1. UNI, point defect Vac_{U}^{×} in a sheet, 24 atoms/cell: DFT (r2SCAN) (remark: doubtful) electron work function 4.87 eV
2. CsICl6 (R-3m, no. 166): hybrid DFT (HSE06) median optical transition energy 5.825 eV
3. ZrAsS (Immm, no. 71): DFT (PBEsol) E_form -1.32 eV per atom
4. Ga3PdLa3Ge2 (P-62m, no. 189), point defect Bi_{Ge}, 25% Bi substitution: SCAN+rVV10 D(E) averaged from about 0.4 eV below to about 0.4 eV above E_F 0.457 states/eV per atom
5. Fe8Mn3Si5 (Pm-3m, no. 221): r²SCAN+rVV10 D(E) averaged from about 0.4 eV below to about 0.4 eV above E_F 0.530 states/eV per atom, spin polarization around the Fermi energy 91.70 %, max. atomic spin moment m_s 2.928 Bohr magnetons
6. InNiBi (F-43m), (110) surface, 11.2 Å film: DFT (LDA) electron work function 4.29 eV
7. HfS2, sheet: rev-vdW-DF2 E_vac − E_VBM 6.71 eV
8. Ca2Cu3 (P-3m1), (11-20) surface, 8.2 Å film: hybrid DFT (HSE06) (remark: doubtful: it includes the strain energy of another functional's geometry) surface formation energy 0.78 J/m2